Calculations on a (001)-cut slab of InBa₄O (about 9 Å thick (on the ordered crystal's own axes), with Sr for the outermost Ba) with HSE06 (remark: doubtful: this k-mesh is coarse for a metal) yield a work function Φ of 2.3 eV.